DFT results

formula & case & theory & remark & result \\
\hline
SiH(CH$_3$)$_3$(ads) → SiH(CH$_3$)$_2$(ads) + CH$_3$(ads) on Cu(111) & - & r2SCAN+rVV10//rev-vdW-DF2 & not checked against measurements & reaction energy at infinite separation of the adsorbed species 0.23 eV \\
α-cristobalite SiO2(101) with 4.9 single silanols per nm² & reaction O-La(C5H5)2* + O3 → O-La(C5H5)(C5H5O3)* (oxidant's insertion; following O-H* + LaCp3 → O-La(C5H5)2* + CpH; the grafted La is bonded to two O and two OH of the surface), 1.63 nm² cell & r2SCAN+rVV10 & not checked against measurements; other bonds change too & E(product) − E(separated reactants) -0.79 eV \\